{"formula": "rhombohedral Ca2SCl2", "sg": "R-3m", "case": "freestanding sheet, 1 ML", "xc": "PBEsol+D3(BJ)", "ionisation energy [eV]": 7.06}
{"formula": "Cs2AgCuBr6", "sg": "I4/mmm", "case": "(100) surface, 14.8 Å film", "xc": "HISS+SOC", "ionisation energy [eV]": 7.10}
{"formula": "Pb3SnSe4", "case": "film with its surfaces parallel to the (110) planes, ~12 Å slab cut parallel to {100} of the cubic parent structure, with Ge occupying the outermost Sn sites", "xc": "r²SCAN", "ionisation energy [eV]": 4.47}
{"formula": "monoclinic HfPt2S3Se3", "sg": "Cm", "case": "freestanding sheet, 1 ML", "xc": "SCAN+rVV10", "remark": "doubtful", "ionisation energy [eV]": 5.79}